{"compound": "free-standing β-Ga₂O₃ (010) slab (C2/m phase) with 10 cation layers", "system": "indexed on a 12.2 × 3.0 × 5.8 Å cell, in-plane lattice relaxed, with areas as cut, bare", "method": "r2SCAN+rVV10", "remark": "not checked against measurements", "mean nearest-neighbor cation–anion distance in cation layer 1 from the surface (two-face average) [Å]": 1.916, "mean nearest-neighbor cation–anion distance in cation layer 2 from the surface (two-face average) [Å]": 1.895, "mean nearest-neighbor cation–anion distance in cation layer 3 from the surface (two-face average) [Å]": 1.927, "mean nearest-neighbor cation–anion distance in cation layer 4 from the surface (two-face average) [Å]": 1.927, "mean nearest-neighbor cation–anion distance in cation layer 5 from the surface (two-face average) [Å]": 1.927}
{"compound": "isolated slab with 6 metal-atom layers built from bulk antipolar Pbca HfO₂ in the (010) orientation", "system": "indexed on a 10.0 × 5.2 × 5.0 Å cell, with 2 × (O replaced by 2 F) on each face per 50 Å² cell", "method": "r2SCAN+rVV10", "remark": "not checked against measurements", "mean nearest-neighbor cation–anion distance in cation layer 1 from the surface (two-face average) [Å]": 2.080, "mean nearest-neighbor cation–anion distance in cation layer 2 from the surface (two-face average) [Å]": 2.132, "mean nearest-neighbor cation–anion distance in cation layer 3 from the surface (two-face average) [Å]": 2.132}
{"compound": "(0001) slab in vacuum with 6 cation layers cleaved from bulk wurtzite GaN (space group P6_3mc)", "system": "2×2 cell, with 1 × (NH2⁻ added on the positive face and H⁺ added on the negative face) per 35 Å² cell", "method": "r2SCAN+rVV10", "remark": "not checked against measurements; without spin, though a triplet is lower in r2SCAN+rVV10; it may have no barrier to the lower form; only metastable", "bond length averaged over cation layer 1 counting inward from the face toward which the polarization points [Å]": 1.960, "bond length averaged over cation layer 2 counting inward from the face toward which the polarization points [Å]": 1.941, "bond length averaged over cation layer 3 counting inward from the face toward which the polarization points [Å]": 1.943, "bond length averaged over cation layer 4 counting inward from the face toward which the polarization points [Å]": 1.943, "bond length averaged over cation layer 5 counting inward from the face toward which the polarization points [Å]": 1.939, "bond length averaged over cation layer 6 counting inward from the face toward which the polarization points [Å]": 1.912}
{"compound": "(0001) slab in vacuum with 6 cation layers cleaved from bulk wurtzite AlN (space group P6_3mc)", "system": "2×2 cell, with 1 × (Cl⁻ added on the positive face and H⁺ added on the negative face) per 33 Å² cell, faces named by its polarization as cut", "method": "r2SCAN+rVV10", "remark": "not checked against measurements; the film left that phase as it relaxed, and what it became depends on the search", "bond length averaged over cation layer 1 counting inward from the face toward which the polarization points [Å]": 1.880, "bond length averaged over cation layer 2 counting inward from the face toward which the polarization points [Å]": 1.874, "bond length averaged over cation layer 3 counting inward from the face toward which the polarization points [Å]": 1.878, "bond length averaged over cation layer 4 counting inward from the face toward which the polarization points [Å]": 1.877, "bond length averaged over cation layer 5 counting inward from the face toward which the polarization points [Å]": 1.875, "bond length averaged over cation layer 6 counting inward from the face toward which the polarization points [Å]": 1.855}
{"compound": "isolated slab with 2 metal-atom layers built from bulk P42/nmc ZrO₂ in the (110) orientation", "system": "indexed on a 3.6 × 3.6 × 5.2 Å cell, in-plane lattice relaxed, with areas as cut, bare", "method": "r2SCAN+rVV10", "remark": "not checked against measurements; the film left that phase as it relaxed, and what it became depends on the search", "mean nearest-neighbor cation–anion distance in cation layer 1 from the surface (two-face average) [Å]": 2.057}